Relaxed structures from a DFT study of In on Ga's site at the Ga core of the 90° Shockley partial in GaP (F-43m)

They can include metastable forms and reference structures, such as a clean host or a free molecule. Learned potentials proposed many of the starting structures, and made any amorphous part.

The defect in the dipole's cell (Ga287InP288), relaxed in r2SCAN:
576
Lattice="18.8726 -18.9398 0.0166 21.1277 18.9398 -0.0294 0 0 15.4207" pbc="T T T"
Ga 21.846 -15.379 0.011
P 15.073 -13.013 0.011
P 21.75 -13.016 0.008
Ga 17.307 -12.221 0.011
P 10.56 -9.858 0.021
P 17.278 -9.856 0.009
Ga 19.51 -9.071 0.006
P 19.548 -6.707 0.006
P 26.159 -6.717 0.001
Ga 28.375 -5.964 0.02
Ga 8.264 -5.873 0.017
Ga 21.776 -5.916 0.003
P 28.438 -3.595 0.016
P 34.828 -3.647 -0.008
P 8.175 -3.513 0.015
P 21.901 -3.55 0
Ga 3.635 -2.755 0.005
P 17.845 -0.405 -0.003
Ga 1.046 0.399 0.015
Ga 7.594 0.391 0.047
P 34.079 2.715 0.004
P 20.342 2.761 -0.006
Ga 16.014 3.612 -0.003
Ga 22.58 3.564 -0.008
Ga 36.307 3.564 -0.012
P 22.685 5.924 -0.003
P 29.432 5.865 0.033
P 16.077 5.954 0.004
Ga 18.281 6.723 -0.003
Ga 24.924 6.705 0.002
Ga 31.678 6.69 0.001
P 11.668 9.052 -0.012
P 18.296 9.075 0.002
P 24.956 9.071 -0.001
Ga 13.876 9.812 0.025
Ga 20.503 9.868 -0.006
Ga 27.191 9.866 0.011
P 20.459 12.228 -0.01
P 27.163 12.235 -0.006
Ga 16.045 12.944 -0.007
Ga 22.673 13.019 -0.014
P 22.55 15.379 -0.026
Ga 18.118 16.15 -0.021
P 3.291 -0.4 0.066
Ga 29.416 3.477 0.088
P 13.849 12.159 0.068
Ga 30.657 -2.893 0.224
Ga 13.401 0.597 0.222
P 31.26 -0.6 0.749
Ga 11.173 0.626 1.268
P 33.326 -0.598 1.642
P 11.829 -3.456 1.687
P 10.557 2.861 1.808
P 16.322 -16.17 1.935
Ga 18.542 -15.37 1.939
P 18.429 -13.012 1.936
P 25.042 -12.984 1.912
Ga 13.915 -12.251 1.941
Ga 20.648 -12.225 1.934
P 13.911 -9.866 1.934
P 20.614 -9.864 1.931
P 27.217 -9.859 1.914
Ga 16.157 -9.068 1.938
Ga 22.828 -9.071 1.93
Ga 29.438 -9.141 1.928
P 29.43 -6.806 1.935
P 16.198 -6.695 1.941
P 22.859 -6.712 1.929
P 9.45 -6.628 1.94
Ga 18.446 -5.913 1.935
Ga 25.074 -5.938 1.926
Ga 11.721 -5.826 1.859
P 25.169 -3.575 1.922
P 4.788 -3.536 1.939
P 18.577 -3.548 1.938
Ga 33.747 -2.921 1.933
Ga 27.381 -2.823 1.937
Ga 14.151 -2.694 1.886
Ga 20.824 -2.748 1.925
P 27.708 -0.462 1.867
P 21.151 -0.394 1.906
Ga 16.844 0.399 1.947
Ga 23.412 0.407 1.857
Ga 37.75 0.412 1.893
P 4.071 2.762 1.92
P 17.05 2.763 1.925
P 23.701 2.76 1.91
Ga 32.838 3.437 1.932
Ga 25.979 3.524 1.918
Ga 6.243 3.607 1.888
Ga 19.262 3.557 1.925
Ga 12.726 3.68 1.893
P 32.794 5.84 1.92
P 19.363 5.918 1.926
P 26.056 5.897 1.924
P 12.768 6.006 1.922
Ga 8.367 6.742 1.871
Ga 14.983 6.721 1.932
Ga 21.58 6.715 1.925
P 14.985 9.063 1.949
P 21.61 9.078 1.924
P 28.335 9.066 1.939
Ga 17.187 9.846 1.931
Ga 23.835 9.87 1.924
P 17.146 12.199 1.931
P 23.802 12.235 1.918
Ga 19.342 13.002 1.92
Ga 26.03 13.039 1.921
P 19.226 15.361 1.907
Ga 21.417 16.169 1.903
P 21.101 18.53 1.905
Ga 9.441 -9.024 1.952
Ga 31.625 -6.058 2.039
Ga 7.007 -2.691 1.96
P 14.648 -0.375 1.969
Ga 4.444 0.406 1.978
Ga 28.311 6.676 1.965
P 6.729 -0.332 2.096
P 30.491 2.656 2.067
P 31.585 -3.718 2.172
Ga 29.859 0.366 2.377
P 11.353 -0.219 3.507
Ga 26.602 0.385 3.746
Ga 34.298 0.388 3.715
Ga 26.116 -9.113 3.847
P 12.814 -6.629 3.836
Ga 24.121 -2.766 3.845
In 10.692 -2.642 3.781
P 24.397 -0.408 3.82
P 36.592 -0.414 3.761
Ga 1.068 0.403 3.841
P 34.05 2.737 3.838
P 13.762 2.79 3.812
P 20.352 2.76 3.85
P 7.285 2.881 3.834
Ga 15.966 3.558 3.848
Ga 22.591 3.556 3.842
Ga 36.3 3.553 3.826
Ga 9.479 3.66 3.762
P 22.694 5.921 3.848
P 9.466 5.999 3.792
Ga 11.672 6.744 3.848
Ga 24.933 6.708 3.85
P 24.967 9.08 3.849
P 20.452 12.216 3.847
P 27.193 12.267 3.848
Ga 22.664 13.01 3.844
P 22.539 15.369 3.834
Ga 18.118 16.169 3.826
P 19.648 -16.175 3.865
Ga 21.856 -15.379 3.867
P 15.069 -13.024 3.862
P 21.746 -13.022 3.861
Ga 17.304 -12.229 3.862
Ga 23.951 -12.232 3.854
P 10.56 -9.864 3.874
P 17.279 -9.864 3.86
P 23.909 -9.878 3.855
Ga 19.51 -9.076 3.858
Ga 12.795 -9.022 3.854
P 26.117 -6.772 3.854
P 19.55 -6.713 3.857
Ga 28.336 -6.091 3.862
Ga 15.083 -5.87 3.866
Ga 21.774 -5.917 3.854
Ga 8.304 -5.809 3.876
P 28.329 -3.769 3.851
P 21.897 -3.556 3.85
P 34.835 -3.621 3.877
P 15.181 -3.5 3.873
P 8.204 -3.415 3.884
Ga 3.619 -2.764 3.866
Ga 17.475 -2.738 3.863
P 3.295 -0.405 3.864
P 17.834 -0.39 3.911
Ga 13.565 0.42 3.883
Ga 20.088 0.403 3.864
P 27.076 2.716 3.871
P 16.052 5.916 3.858
P 29.427 5.86 3.919
Ga 18.262 6.699 3.853
Ga 31.679 6.68 3.856
P 11.664 9.08 3.856
P 18.285 9.056 3.855
Ga 13.884 9.803 3.884
Ga 20.494 9.856 3.852
Ga 27.206 9.886 3.859
P 13.866 12.139 3.925
Ga 16.045 12.961 3.865
Ga 29.401 3.471 3.985
Ga 30.444 -2.922 4.102
Ga 7.729 0.57 4.099
P 29.878 -0.614 4.645
Ga 9.952 0.607 5.165
P 27.804 -0.605 5.513
P 33.419 -0.465 5.69
Ga 37.726 0.401 5.7
P 10.519 2.846 5.684
Ga 12.728 3.58 5.748
Ga 8.372 6.733 5.736
P 21.113 18.54 5.734
P 16.301 -16.177 5.785
Ga 18.528 -15.381 5.79
P 18.42 -13.02 5.791
P 25.041 -12.984 5.794
Ga 13.949 -12.214 5.79
Ga 20.641 -12.233 5.79
P 20.607 -9.871 5.788
P 27.22 -9.861 5.774
P 13.927 -9.842 5.779
Ga 16.17 -9.059 5.786
Ga 22.821 -9.08 5.781
Ga 29.434 -9.121 5.801
Ga 9.44 -9.031 5.803
P 29.429 -6.782 5.81
P 16.21 -6.694 5.78
P 22.847 -6.723 5.783
P 9.447 -6.636 5.801
Ga 25.062 -5.963 5.782
Ga 18.454 -5.913 5.784
Ga 11.718 -5.84 5.803
P 4.762 -3.564 5.799
P 18.587 -3.553 5.779
P 25.135 -3.609 5.781
Ga 27.343 -2.913 5.761
Ga 20.831 -2.753 5.779
Ga 33.729 -2.831 5.789
Ga 6.966 -2.707 5.811
Ga 14.11 -2.677 5.841
P 21.16 -0.401 5.785
Ga 4.288 0.398 5.823
Ga 16.691 0.404 5.834
Ga 23.388 0.417 5.766
P 4.066 2.766 5.783
P 17.029 2.759 5.782
P 23.684 2.768 5.778
Ga 19.254 3.546 5.775
Ga 32.92 3.544 5.804
Ga 6.248 3.607 5.785
Ga 25.947 3.551 5.774
P 12.754 5.936 5.763
P 19.358 5.911 5.78
P 26.045 5.916 5.785
P 32.843 5.911 5.781
Ga 14.964 6.695 5.788
Ga 21.579 6.705 5.776
Ga 28.297 6.699 5.821
P 14.978 9.044 5.808
P 21.607 9.068 5.778
P 28.328 9.08 5.794
Ga 17.184 9.829 5.783
Ga 23.832 9.857 5.777
P 17.151 12.181 5.782
P 23.793 12.22 5.772
Ga 19.342 13.006 5.773
Ga 26.018 13.019 5.774
P 19.225 15.37 5.759
Ga 21.419 16.176 5.761
Ga 31.634 -6.046 5.865
P 31.602 -3.704 5.949
P 11.814 -3.467 5.89
P 6.475 -0.384 5.859
P 14.398 -0.321 5.94
P 30.686 2.703 5.926
Ga 31.283 0.408 6.23
P 9.801 -0.376 7.367
P 24.55 -0.407 7.631
Ga 26.853 0.389 7.582
Ga 34.533 0.373 7.572
Ga 9.492 3.638 7.628
P 19.64 -16.176 7.72
Ga 21.847 -15.379 7.722
P 15.073 -13.013 7.721
P 21.75 -13.016 7.717
Ga 17.307 -12.221 7.721
Ga 23.947 -12.193 7.709
P 10.56 -9.859 7.733
P 17.278 -9.856 7.718
P 23.922 -9.842 7.709
Ga 12.808 -9.062 7.718
Ga 19.51 -9.071 7.716
Ga 26.137 -9.073 7.701
P 12.852 -6.691 7.704
P 19.548 -6.707 7.716
P 26.159 -6.718 7.711
Ga 28.375 -5.964 7.73
Ga 8.262 -5.876 7.73
Ga 15.108 -5.902 7.714
Ga 21.775 -5.916 7.712
P 28.438 -3.595 7.725
P 34.828 -3.647 7.703
P 8.171 -3.515 7.729
P 15.25 -3.542 7.719
P 21.901 -3.55 7.71
Ga 3.633 -2.756 7.735
Ga 17.513 -2.755 7.716
Ga 24.13 -2.755 7.703
Ga 10.405 -2.669 7.654
P 17.844 -0.405 7.712
P 36.736 -0.422 7.659
Ga 1.045 0.399 7.726
Ga 20.072 0.405 7.695
P 27.113 2.735 7.676
P 34.079 2.715 7.714
P 7.336 2.774 7.693
P 20.341 2.761 7.707
P 13.816 2.888 7.701
Ga 16.008 3.607 7.709
Ga 22.58 3.563 7.704
Ga 36.306 3.564 7.698
P 22.685 5.923 7.709
P 29.432 5.865 7.745
P 9.461 5.977 7.661
P 16.075 5.95 7.716
Ga 11.674 6.712 7.688
Ga 18.279 6.721 7.709
Ga 24.924 6.705 7.713
Ga 31.678 6.689 7.712
P 11.668 9.051 7.7
P 18.294 9.074 7.713
P 24.955 9.07 7.71
Ga 13.876 9.811 7.737
Ga 20.502 9.866 7.706
Ga 27.191 9.865 7.722
P 20.458 12.227 7.702
P 27.162 12.234 7.707
Ga 16.045 12.944 7.704
Ga 22.672 13.018 7.701
P 22.549 15.378 7.694
Ga 18.118 16.15 7.69
P 3.291 -0.4 7.779
Ga 7.597 0.389 7.758
Ga 29.416 3.476 7.799
P 13.849 12.159 7.779
Ga 30.657 -2.893 7.934
Ga 13.394 0.588 7.94
P 31.26 -0.6 8.459
Ga 11.167 0.585 9.001
P 33.325 -0.599 9.352
P 11.778 -3.431 9.519
P 10.555 2.831 9.533
P 16.322 -16.17 9.645
Ga 18.542 -15.37 9.649
P 18.429 -13.013 9.645
P 25.041 -12.983 9.622
Ga 20.648 -12.226 9.643
P 13.915 -9.874 9.649
P 20.615 -9.865 9.64
P 27.217 -9.858 9.626
Ga 16.159 -9.071 9.649
Ga 22.829 -9.071 9.64
Ga 29.438 -9.141 9.638
P 29.429 -6.805 9.645
P 22.859 -6.713 9.638
Ga 18.449 -5.915 9.646
Ga 25.074 -5.938 9.635
Ga 11.714 -5.817 9.589
P 25.17 -3.575 9.631
Ga 33.746 -2.921 9.643
Ga 27.382 -2.823 9.646
Ga 14.132 -2.696 9.617
Ga 20.829 -2.749 9.637
P 27.708 -0.462 9.577
P 21.153 -0.395 9.617
Ga 23.414 0.407 9.567
Ga 37.75 0.411 9.604
P 4.071 2.763 9.631
P 17.046 2.76 9.636
P 23.702 2.76 9.621
Ga 32.838 3.436 9.643
Ga 25.98 3.525 9.629
Ga 6.242 3.608 9.598
Ga 19.259 3.556 9.637
Ga 12.718 3.67 9.607
P 32.794 5.838 9.631
P 19.362 5.918 9.637
P 26.057 5.898 9.635
P 12.764 5.998 9.634
Ga 8.367 6.743 9.584
Ga 14.979 6.715 9.643
Ga 21.58 6.716 9.636
P 21.612 9.08 9.635
P 28.336 9.068 9.65
Ga 17.186 9.843 9.642
Ga 23.838 9.874 9.636
P 17.144 12.197 9.642
P 23.808 12.239 9.63
Ga 19.341 13.001 9.631
Ga 26.037 13.047 9.636
P 19.224 15.36 9.619
Ga 21.415 16.168 9.618
P 21.1 18.53 9.617
Ga 13.917 -12.257 9.652
Ga 9.441 -9.025 9.664
P 16.202 -6.698 9.653
P 9.451 -6.63 9.651
Ga 31.625 -6.057 9.749
P 4.817 -3.529 9.661
P 18.585 -3.55 9.652
Ga 7.053 -2.684 9.694
P 14.642 -0.381 9.686
Ga 4.446 0.406 9.689
Ga 16.84 0.396 9.662
Ga 28.311 6.677 9.676
P 14.983 9.059 9.66
P 6.733 -0.329 9.808
P 30.491 2.655 9.777
P 31.584 -3.718 9.882
Ga 29.86 0.366 10.087
P 11.318 -0.346 11.231
Ga 34.297 0.387 11.426
P 12.819 -6.636 11.546
Ga 10.76 -2.64 11.482
P 24.399 -0.408 11.53
P 36.591 -0.414 11.471
Ga 26.604 0.386 11.456
P 34.05 2.737 11.548
P 13.746 2.766 11.522
P 7.283 2.888 11.546
Ga 36.301 3.549 11.536
Ga 9.48 3.657 11.476
P 9.466 5.997 11.503
P 22.546 15.371 11.545
Ga 18.115 16.169 11.536
P 19.648 -16.175 11.575
Ga 21.856 -15.379 11.578
P 15.071 -13.029 11.573
P 21.745 -13.022 11.571
Ga 17.306 -12.231 11.572
Ga 23.95 -12.231 11.564
P 10.561 -9.865 11.585
P 17.282 -9.867 11.571
P 23.908 -9.878 11.565
Ga 19.512 -9.078 11.569
Ga 26.115 -9.11 11.556
Ga 12.797 -9.028 11.566
P 26.116 -6.77 11.564
P 19.553 -6.715 11.568
Ga 28.336 -6.09 11.572
Ga 15.086 -5.873 11.577
Ga 21.777 -5.918 11.565
Ga 8.338 -5.768 11.585
P 28.329 -3.768 11.561
P 21.902 -3.557 11.56
P 34.833 -3.621 11.587
P 15.188 -3.503 11.585
P 8.357 -3.356 11.588
Ga 3.628 -2.764 11.577
Ga 24.124 -2.766 11.556
Ga 17.48 -2.739 11.574
P 3.296 -0.405 11.573
P 17.837 -0.391 11.622
Ga 1.069 0.403 11.551
Ga 13.53 0.387 11.595
Ga 20.09 0.404 11.574
P 27.077 2.716 11.581
P 20.354 2.761 11.559
Ga 15.954 3.544 11.558
Ga 22.593 3.559 11.552
P 16.046 5.906 11.568
P 22.698 5.925 11.558
P 29.428 5.86 11.629
Ga 11.671 6.744 11.558
Ga 18.257 6.693 11.563
Ga 24.937 6.716 11.56
Ga 31.68 6.679 11.567
P 11.663 9.08 11.566
P 18.284 9.052 11.565
P 24.977 9.09 11.559
Ga 13.883 9.802 11.594
Ga 20.493 9.855 11.563
Ga 27.217 9.904 11.569
P 13.865 12.139 11.635
P 20.453 12.216 11.558
P 27.218 12.293 11.558
Ga 16.044 12.96 11.575
Ga 22.666 13.011 11.555
Ga 29.402 3.471 11.695
Ga 30.444 -2.922 11.812
Ga 7.727 0.58 11.808
P 29.879 -0.614 12.355
Ga 9.947 0.579 12.873
P 27.804 -0.604 13.223
P 33.419 -0.465 13.401
Ga 37.726 0.401 13.411
P 10.523 2.826 13.387
Ga 8.37 6.738 13.443
P 21.113 18.54 13.443
P 16.301 -16.178 13.496
Ga 18.528 -15.381 13.501
P 18.421 -13.02 13.503
P 25.04 -12.982 13.504
Ga 13.95 -12.218 13.499
Ga 20.642 -12.233 13.501
P 20.608 -9.871 13.499
P 27.218 -9.858 13.483
P 13.931 -9.848 13.486
Ga 16.172 -9.062 13.496
Ga 22.821 -9.08 13.492
Ga 29.434 -9.119 13.511
Ga 9.441 -9.028 13.512
P 29.428 -6.781 13.52
P 16.213 -6.697 13.49
P 22.847 -6.724 13.495
P 9.45 -6.633 13.51
Ga 25.062 -5.963 13.493
Ga 18.457 -5.915 13.493
Ga 11.71 -5.819 13.49
P 4.795 -3.554 13.496
P 18.595 -3.555 13.486
P 25.136 -3.609 13.493
P 11.766 -3.428 13.473
Ga 27.344 -2.913 13.472
Ga 20.837 -2.753 13.488
Ga 33.728 -2.831 13.5
Ga 7.016 -2.698 13.495
Ga 14.091 -2.676 13.532
P 21.163 -0.4 13.494
Ga 4.29 0.398 13.531
Ga 16.69 0.404 13.541
Ga 23.391 0.418 13.475
P 4.065 2.766 13.493
P 17.029 2.758 13.49
P 23.686 2.769 13.488
Ga 19.255 3.546 13.484
Ga 32.92 3.543 13.515
Ga 6.245 3.61 13.496
Ga 12.726 3.578 13.456
Ga 25.948 3.553 13.484
P 12.752 5.933 13.471
P 19.359 5.911 13.489
P 26.046 5.918 13.495
P 32.844 5.91 13.492
Ga 14.963 6.693 13.498
Ga 21.58 6.707 13.485
Ga 28.298 6.702 13.531
P 14.978 9.042 13.518
P 21.61 9.071 13.487
P 28.33 9.083 13.504
Ga 17.183 9.828 13.493
Ga 23.836 9.861 13.486
P 17.15 12.181 13.492
P 23.8 12.226 13.48
Ga 19.341 13.006 13.482
Ga 26.027 13.028 13.479
P 19.223 15.37 13.467
Ga 21.417 16.176 13.467
Ga 31.633 -6.046 13.575
P 6.479 -0.383 13.566
P 14.396 -0.323 13.648
P 30.686 2.703 13.637
P 31.601 -3.703 13.66
Ga 31.283 0.408 13.941
P 9.799 -0.369 15.083
Ga 10.408 -2.666 15.299
P 24.55 -0.407 15.342
Ga 26.853 0.389 15.293
Ga 34.533 0.374 15.282
Ga 9.492 3.644 15.322
P 19.64 -16.176 15.431
Ga 23.947 -12.192 15.42
P 23.922 -9.841 15.421
Ga 12.807 -9.059 15.416
Ga 26.137 -9.073 15.412
P 12.85 -6.687 15.389
Ga 15.107 -5.901 15.419
P 15.251 -3.541 15.406
Ga 17.514 -2.755 15.415
Ga 24.13 -2.754 15.414
P 36.736 -0.422 15.37
Ga 20.073 0.405 15.403
P 27.113 2.735 15.386
P 7.337 2.776 15.402
P 13.823 2.895 15.408
P 9.46 5.981 15.364
Ga 11.674 6.714 15.396
